Computed values

Crystal; Symmetry; Method; Result; measured
alpha-PbO2-type SnO2; Pbcn; r2SCAN meta-GGA; electronic part of the relative permittivity (ε_el) 4.18; SnO2 (P42/mnm): electronic permittivity = 4.1 (approximate value)
Li3N3Cl2; C2/m; r2SCAN meta-GGA; "electronic part of the relative permittivity (ε_el) 2.73; min. optical phonon freq. 113 cm-1; maximum zone-center phonon frequency with LO-TO splitting 2253 cm-1; vibrational frequency of lithium moving in phase with its own copies 274 cm-1"; -
NbCsN2; I-42d; r2SCAN meta-GGA; "electronic part of the relative permittivity (ε_el) 6.52; lowest zone-center optical phonon frequency 37 cm-1; maximum zone-center phonon frequency with LO-TO splitting 1040 cm-1; mean polar phonon frequency 100 cm-1"; -
CoTaO4; I41md; r2SCAN meta-GGA; "electronic part of the relative permittivity (ε_el) 7.23; min. optical phonon freq. 121 cm-1; maximum zone-center phonon frequency with LO-TO splitting 867 cm-1; refractive index for light polarised along the slowest principal axis 2.72; largest principal Born effective charge of Ta 7.91 e"; -
KCuI2; I4/mcm; r2SCAN meta-GGA; electronic part of the relative permittivity (ε_el) 4.29; -
B3As2PO12; C2; r2SCAN meta-GGA; "electronic part of the relative permittivity (ε_el) 2.94; min. optical phonon freq. 91 cm-1; maximum zone-center phonon frequency with LO-TO splitting 1281 cm-1; negative-permittivity bandwidth in the 770–1250 cm⁻¹ range 116 cm-1"; -
VRbCl6; R-3; r2SCAN meta-GGA; electronic part of the relative permittivity (ε_el) 5.27; -
SnCdNa2Te4; I-42m; r2SCAN meta-GGA; electronic part of the relative permittivity (ε_el) 8.56; -
VNbCaO6; P1; r2SCAN meta-GGA; electronic part of the relative permittivity (ε_el) 4.40; -
NaPbP; R3m; r2SCAN meta-GGA; "electronic part of the relative permittivity (ε_el) 10.38; min. optical phonon freq. 94 cm-1; maximum zone-center phonon frequency with LO-TO splitting 290 cm-1; vibrational frequency of sodium moving in phase with its own copies 127 cm-1"; -
Cd2RbCsF6; P4/mmm; r2SCAN meta-GGA; electronic part of the relative permittivity (ε_el) 2.42; -
PbSiTe3; Cmc21; r2SCAN meta-GGA; electronic part of the relative permittivity (ε_el) 10.07; -
Ge3TeI2Br2; C2; r2SCAN meta-GGA; electronic part of the relative permittivity (ε_el) 8.44; -
ZrAgTlTe3; Cmc21; r2SCAN meta-GGA; "electronic part of the relative permittivity (ε_el) 13.88; min. optical phonon freq. 23 cm-1; maximum zone-center phonon frequency with LO-TO splitting 203 cm-1; refractive index for light polarised along the slowest principal axis 4.04; average Tl BEC 2.53 e"; -
NaI2O4F3; C2/m; HSE06 hybrid DFT; "electronic part of the relative permittivity (ε_el) 2.65; lowest zone-center optical phonon frequency 45 cm-1; maximum zone-center phonon frequency with LO-TO splitting 928 cm-1; zero-frequency birefringence 2.58; wavenumber of the lowest infrared-active vibration 78 cm-1"; -
MgTiO5PF; P212121; DFT (PBEsol); "electronic part of the relative permittivity (ε_el) 3.91; lowest zone-center optical phonon frequency 95 cm-1; maximum zone-center phonon frequency with LO-TO splitting 1089 cm-1; zero-frequency birefringence 1.80; wavenumber of the lowest infrared-active vibration 119 cm-1"; -
WNbKO6; Pnma; r2SCAN meta-GGA; "electronic part of the relative permittivity (ε_el) 4.53; min. optical phonon freq. -93 cm-1; maximum zone-center phonon frequency with LO-TO splitting 976 cm-1; refractive index for light polarised along the slowest principal axis 2.18; largest principal Born effective charge of Nb 11.74 e"; -
scandium molybdate; Ia-3d; r2SCAN meta-GGA; "electronic part of the relative permittivity (ε_el) 3.33; min. optical phonon freq. 37 cm-1; maximum zone-center phonon frequency with LO-TO splitting 981 cm-1; refractive index for light polarised along the slowest principal axis 1.83; largest principal Born effective charge of Sc 6.32 e"; -
ThRuTe; F-43m; r2SCAN meta-GGA; "electronic part of the relative permittivity (ε_el) 19.37; min. optical phonon freq. 102 cm-1; maximum zone-center phonon frequency with LO-TO splitting 169 cm-1; refractive index for light polarised along the slowest principal axis 4.40; average Ru BEC -5.32 e"; -
Pb2Cs3F7; C2/c; r2SCAN meta-GGA; "electronic part of the relative permittivity (ε_el) 2.61; lowest zone-center optical phonon frequency 21 cm-1; maximum zone-center phonon frequency with LO-TO splitting 408 cm-1; mean polar phonon frequency 85 cm-1"; -
LuCsO2; Ima2; r2SCAN meta-GGA; "electronic part of the relative permittivity (ε_el) 3.17; lowest zone-center optical phonon frequency -32 cm-1; maximum zone-center phonon frequency with LO-TO splitting 728 cm-1"; -
HgBrF; Pmmn; r2SCAN meta-GGA; electronic part of the relative permittivity (ε_el) 4.03; -
zavaritskite (bismuth oxyfluoride); -; r2SCAN meta-GGA; electronic part of the relative permittivity (ε_el) 4.58; -
alpha-gallium fluoride; -; r2SCAN meta-GGA; "electronic part of the relative permittivity (ε_el) 2.23; lowest zone-center optical phonon frequency 146 cm-1; maximum zone-center phonon frequency with LO-TO splitting 666 cm-1; mean polar phonon frequency 241 cm-1"; -